First-principles data

formula  symmetry  case  experiment  functional  remark  result
La₂YAl₃O₉  P4/mmm, no. 123  -  -  LAK  doubtful: it includes the strain energy of another functional's geometry  enthalpy of formation -3.62 eV/atom
Sn₂GeSe₃  P3̄m1, no. 164  [112̄0], [0001] shear strain component = +4.5%  -  DFT-PBE  -  ΔE vs. the undeformed cell 7.775 meV per atom; shear stress component 2.121 GPa
HfZr₃O₈  P1, no. 1  uniaxial strain ε = -3% along [001]  -  DFT-PBE  -  distance from Hf to its farthest first-shell neighbor 2.229 Å; avg. transverse strain εT 0.608 %
Mn₂ZrTiO₆  R3, no. 146  +1.5% isotropic strain within the (0001) plane  -  DFT-PBE  doubtful: it includes the strain energy of another functional's geometry  ΔE vs. the undeformed cell -13.57 meV per atom
TaVRu₂  P4/mmm, no. 123  -  -  DFT-PBE  -  enthalpy of formation -0.27 eV/atom
TiNbCN  R3m, no. 160  -  -  DFT-PBEsol  -  cell length a 3.060 Å; lattice parameter c 15.09 Å; calculated density 6.788 g cm⁻³; mean nearest-neighbour distance 2.145 Å
LiTaO₃  R3̄c, no. 167  8 GPa  LiTaO3 (R3c) at ambient pressure: smallest direct gap 4.9 eV (298 K)  DFT-PBE  -  calculated min. direct gap 3.426 eV
AgNiAsI  R3m, no. 160  -  -  PET-OMat-S (machine-learned potential)  -  bulk modulus 56 GPa
CuPt-ordered In2PAs  R3m  -  -  DFT-PBE  without LO-TO splitting  highest optical phonon frequency at Γ 290 cm-1
NiAs-type MoN  -  uniaxial strain ε = -1.5% along [11̄00]  -  DFT-PBE  -  density of states within about 0.2 eV of the Fermi energy 0.487 states/eV per atom; Fermi velocity averaged over the Fermi surface 6.729 10⁵ m/s; ΔE vs. the undeformed cell 3.397 meV per atom; σ (uniaxial, tension positive) -7.342 GPa
cubic Ba₂BiTaO₆  Fm3̄m, no. 225  uniaxial strain ε = +1.5% along [001]  -  DFT-PBE  -  hole effective mass mh* harmonically averaged over directions 0.369 mₑ; ΔE vs. the undeformed cell 2.240 meV per atom; σ (uniaxial, tension positive) 3.070 GPa
Pb₂TeS  P4̄m2, no. 115  -  -  PET-OMat-S (machine-learned potential)  -  volume per atom 42.2 Å³ per atom
PtCu₂Al₂  R3m, no. 160  -  -  SevenNet-l3i5 (machine-learned potential)  -  bulk modulus 149 GPa
IrO2  -  sheet, +2% biaxial strain in its plane  -  DFT-r2SCAN  -  vacuum work function 6.68 eV
MgI₂  R3̄m, no. 166  -0.8% isotropic strain within the (0001) plane  -  PBE+D3(BJ)  without LO-TO splitting  highest optical phonon frequency at Γ 272 cm-1
SnSiGe₂  Pmm2, no. 25  2 GPa  -  PET-MAD-S 1.6 (machine-learned potential)  -  lowest optical phonon frequency at Γ (imaginary shown as negative) 72.28 cm-1